H_i near the Al2O3/GaN(0001) interface, N-face (000-1) GaN/Al2O3 interface 2, 5.1 Å on the GaN side, bonded to 1 N in charge state +1, to 3 Ga in charge state -1 | TASK (remark: one site in one model; the same calculation in HSE06 missed its lab check) | (+1/-1) charge transition level above the VBM of GaN: 2.46 eV
Ga dangling bond (backed by three N) with added H near the interface of SiO2 on the polar faces of GaN, interface 1 (SiO2 on Ga-polar GaN(0001)), 0.7 Å into the GaN | HISS (remark: one site in one model; a lower structure may be missing; the passivant doesn't stay bonded at the defect; the defect moves or rebonds away from this site; its depth differs with its charge; the same calculation in HSE06 missed its lab check) | (+2/0) charge transition level above the VBM of GaN: 1.98 eV